{"compound": "zirconium silicide Zr5Si", "space_group": "Cmmm", "system": "on the lattice of Ta5Si", "method": "DFT-HSE06", "computed electronic band gap [eV]": 0.00}
{"compound": "intermetallic V5Au", "space_group": "Cmmm", "method": "SOGGA11", "computed electronic band gap [eV]": 0.00}
{"compound": "YSbSe4", "space_group": "P-1", "system": "at 0.5 GPa", "method": "vdW-DF-cx", "computed electronic band gap [eV]": 0.69}
{"compound": "magnesium hafnium oxide Mg2HfO4", "space_group": "Fd-3m", "system": "at 4 GPa", "method": "DFT-HSE06", "computed electronic band gap [eV]": 6.21}